DFT results

Formula; Symmetry; System; Functional; Result
(001)-oriented InPdBa surface; C2/m; thickness t = 22.8 Å; vdW-DF2; workfunction 2.83 eV
HfGeTe; P4/nmm; (100) surface, 5.8 Å film; DFT (PBEsol); surface energy σ 1.44 J m-2
Mg3HgSe3Te; Pm; -; PET-OMAD-S (machine-learned potential); atomic volume 28.3 Å³ per atom
Pd3Au7; C2/m; -; AM05; average DOS within approximately ±0.4 eV of the Fermi level 0.421 states/eV per atom